Calculated properties

| Formula | Symmetry | Case | Theory | Remark | E_form [eV] |
|---|---|---|---|---|---|
| LiGaS2 | R3m | neutral vacancy on the lithium sublattice (V(Li)), relative to the pure elements, supercell of 28 atoms | MACE-MPA-0 (machine-learned potential) | - | 2.9 |
| TiHfCN | R3m | neutral vacancy on the nitrogen sublattice (V(N)), relative to the pure elements, supercell of 28 atoms | GGA-PBE | doubtful: it includes the strain energy of another functional's geometry | 3.1 |